Computed values

1. rocksalt hafnium(III) nitride, neutral vacant N site, 32-atom cell: PBEsol near-Fermi-level density of states (DOS, window half-width ≈ 0.4 eV) 0.324 states/eV per atom
2. molybdenum (Mo) [R-3m]: r2SCAN+rVV10 near-Fermi-level density of states (DOS, window half-width ≈ 0.4 eV) 0.587 states/eV per atom
3. Zr2Rh [I4/mcm]: PBEsol near-Fermi-level density of states (DOS, window half-width ≈ 0.4 eV) 1.238 states/eV per atom
4. ordered Hf0.5Zr0.5W2 [F-43m]: PBE near-Fermi-level density of states (DOS, window half-width ≈ 0.4 eV) 0.470 states/eV per atom
5. Zr3WTiC5 [R3m], neutral vacant C site (site 5 of 5), 30-atom cell: PBE (remark: doubtful: the cells may differ in a second way, such as a distortion that only some of them made, so their differences needn't come from the stated change) near-Fermi-level density of states (DOS, window half-width ≈ 0.4 eV) 0.210 states/eV per atom
6. Co3Cu2 [P-3m1]: r2SCAN near-Fermi-level density of states (DOS, window half-width ≈ 0.4 eV) 0.602 states/eV per atom, DOS spin polarization near EF -54.90 %, highest spin moment of any atom 1.785 μ_B
7. NbW3Se8 [Pmm2]: rVV10 near-Fermi-level density of states (DOS, window half-width ≈ 0.4 eV) 0.323 states/eV per atom
8. L12 TaIr3, neutral interstitial C, 32-atom cell: PBEsol near-Fermi-level density of states (DOS, window half-width ≈ 0.4 eV) 0.388 states/eV per atom
9. HfTa2Nb2C5 [Cm]: revPBE near-Fermi-level density of states (DOS, window half-width ≈ 0.4 eV) 0.309 states/eV per atom
10. Ti2Mo2CN [I-4m2], neutral vacant Mo site, 30-atom cell: PBE near-Fermi-level density of states (DOS, window half-width ≈ 0.4 eV) 0.649 states/eV per atom
11. Ti3NbAl2C2 [P3m1], neutral native Nb interstitial, 32-atom cell: PBE near-Fermi-level density of states (DOS, window half-width ≈ 0.4 eV) 0.477 states/eV per atom
12. HfMn2 [P63/mmc]: PBEsol (remark: doubtful: a missing or small moment may come from starting with too little spin, or none) near-Fermi-level density of states (DOS, window half-width ≈ 0.4 eV) 1.321 states/eV per atom
13. HfWN2 [P-6m2]: r2SCAN near-Fermi-level density of states (DOS, window half-width ≈ 0.4 eV) 0.276 states/eV per atom
14. Mo2CuAl5 [P4/mmm], Hg dopant on an Al site (next to 6 Al, 2 Cu and 4 Mo), 5% Hg: LDA near-Fermi-level density of states (DOS, window half-width ≈ 0.4 eV) 0.228 states/eV per atom
15. LiRhB2 [P-6m2]: r2SCAN (remark: doubtful: the average over energy may be far from the value at the Fermi level itself, and can even change the other way) near-Fermi-level density of states (DOS, window half-width ≈ 0.4 eV) 0.356 states/eV per atom
16. TaWN2 [Pmm2], Hf substituting for Ta, 1 in 8: r2SCAN near-Fermi-level density of states (DOS, window half-width ≈ 0.4 eV) 0.351 states/eV per atom
17. α-ThSi2-type lanthanum disilicide: r2SCAN+SOC near-Fermi-level density of states (DOS, window half-width ≈ 0.4 eV) 0.433 states/eV per atom
18. Cs2HgGeCl6 [Amm2], neutral native Hg interstitial, 30-atom cell: PBEsol near-Fermi-level density of states (DOS, window half-width ≈ 0.4 eV) 0.064 states/eV per atom
19. Si3GeSn2 [P3m1]: PBEsol near-Fermi-level density of states (DOS, window half-width ≈ 0.4 eV) 0.058 states/eV per atom
20. InBPAs [P3m1], neutral In vacancy, 36-atom cell: revTPSS near-Fermi-level density of states (DOS, window half-width ≈ 0.4 eV) 0.144 states/eV per atom
21. In2Ga4P3Sb3 [Pmm2], Sn substituting for In, 1 in 4: PBE+D3 (remark: doubtful) near-Fermi-level density of states (DOS, window half-width ≈ 0.4 eV) 0.164 states/eV per atom
22. In2MnFeO6 [P-6m2], neutral native O interstitial, 30-atom cell: r2SCAN (remark: not the ground state; doubtful) near-Fermi-level density of states (DOS, window half-width ≈ 0.4 eV) 0.122 states/eV per atom, DOS spin polarization near EF 22.56 %
23. Pb2Cd2Se3S [I4/mmm]: LDA near-Fermi-level density of states (DOS, window half-width ≈ 0.4 eV) 0.168 states/eV per atom
24. Ti2CN [R-3m]: vdW-DF-cx near-Fermi-level density of states (DOS, window half-width ≈ 0.4 eV) 0.308 states/eV per atom
25. NaLiHg [P-6m2]: PBEsol near-Fermi-level density of states (DOS, window half-width ≈ 0.4 eV) 0.463 states/eV per atom
26. La5Sb3 [P63/mcm], As substituting for Sb, 1 in 12: r2SCAN near-Fermi-level density of states (DOS, window half-width ≈ 0.4 eV) 0.930 states/eV per atom
27. IrPtSi2 [P21/m]: rev-vdW-DF2 near-Fermi-level density of states (DOS, window half-width ≈ 0.4 eV) 0.164 states/eV per atom
28. C15 ZrMo2 [Fd-3m], Sc dopant on a Zr site, 1 in 8: revTPSS near-Fermi-level density of states (DOS, window half-width ≈ 0.4 eV) 0.670 states/eV per atom
29. SnWO5 [Pmma]: LDA near-Fermi-level density of states (DOS, window half-width ≈ 0.4 eV) 0.158 states/eV per atom
30. HfZr2C3 [Immm]: r2SCAN near-Fermi-level density of states (DOS, window half-width ≈ 0.4 eV) 0.136 states/eV per atom
31. RuCo3GeSi3 [R3], Fe dopant on a Ru site, 1 in 4: PBE near-Fermi-level density of states (DOS, window half-width ≈ 0.4 eV) 0.539 states/eV per atom, DOS spin polarization near EF -28.33 %, total magnetic moment per cell 3.946 μ_B, highest spin moment of any atom 0.683 μ_B
32. NiCu [P-6m2], Co substituting for Cu, 5.56% Co: PBEsol near-Fermi-level density of states (DOS, window half-width ≈ 0.4 eV) 1.140 states/eV per atom, DOS spin polarization near EF -32.88 %, total magnetic moment per cell 6.694 μ_B